First-principles data

PBE gives a neutral O monovacancy (site 3 of 3) in silicon dioxide (SiO2) in Ima2, no. 46 (36-site supercell, μ_O at the O-rich limit) (remark: doubtful: it includes the strain energy of another functional's geometry) a formation energy of 4.9 eV.
PBEsol predicts that a neutral Zn monovacancy in zinc aluminum selenide (ZnAl2Se4) in I-4, no. 82 (pure-element reservoirs, 35-atom supercell) (remark: doubtful: it includes the strain energy of another functional's geometry) has a formation energy of 3.2 eV.
r²SCAN+D3(BJ) predicts that neutral antisite Al on the Hf sublattice (next to 1 C and 1 N) in Hf6Al2CN in C2/m, no. 12 (pure-element reservoirs, 30-atom supercell) (remark: doubtful: it includes the strain energy of another functional's geometry) has a formation energy of 1.8 eV.
r²SCAN predicts that a neutral Mg monovacancy in wurtzite magnesia in P6_3mc, no. 186 (48-site supercell, μ_O at the O-rich limit) has a formation energy of 3.7 eV.